Simulation summary

ωB97M-V//ωB97X-D3(BJ) run on gas-phase dissociation SiF2(NMe2)⁺ → SiF2 + NMe2⁺ (rearranged) (remark: not checked against measurements) finished: dissociation energy at 0 K = 0.60 eV
ωB97M-V//ωB97X-D3(BJ) run on gas-phase dissociation CrO2H(NMe2)⁺ (rearranged) → Cr(O)H(NMe2) + O⁺ (remark: not checked against measurements; unsure, as CCSD(T) disagrees; the double hybrid and the other functionals disagree; spin-contaminated) finished: dissociation energy at 0 K = 12.04 eV
ωB97M-V//ωB97X-D3(BJ) run on gas-phase dissociation Mn(iPr-amd)2⁻ → Mn(iPr-amd)⁻ + iPr-amd, iPr-amd: N,N'-diisopropylacetamidinato (remark: not checked against measurements; the ion is at best metastable) finished: dissociation energy at 0 K = 3.06 eV
ωB97M-V//ωB97X-D3(BJ) run on gas-phase dissociation MnCp(CO)(PF3)⁻ → Mn(CO)(PF3)⁻ + Cp (remark: not checked against measurements; the double hybrid and the other functionals disagree; spin-contaminated) finished: dissociation energy at 0 K = 4.20 eV
ωB97M-V//ωB97X-D3(BJ) run on gas-phase dissociation Zr(GeH3)(NMe2)3⁻ → Zr(NMe2)3 + GeH3⁻ (remark: not checked against measurements) finished: dissociation energy at 0 K = 1.50 eV
ωB97M-V//ωB97X-D3(BJ) run on gas-phase dissociation Zn(OH)(dmap)⁺ (rearranged) → Zn(OH) + dmap⁺ (rearranged), dmap: 1-dimethylamino-2-propoxo (remark: not checked against measurements) finished: dissociation energy at 0 K = 0.57 eV
ωB97M-V//ωB97X-D3(BJ) run on gas-phase dissociation SbH2(OtBu)⁺ → SbH2⁺ + OtBu (remark: not checked against measurements; the ion is at best metastable) finished: dissociation energy at 0 K = 2.70 eV
ωB97M-V//ωB97X-D3(BJ) run on removal of one neutral chlorine atom from gaseous AsCl₂(NiPr₂)⁻ to leave AsCl(NiPr₂)⁻ (remark: not checked against measurements) finished: dissociation energy at 0 K = 3.16 eV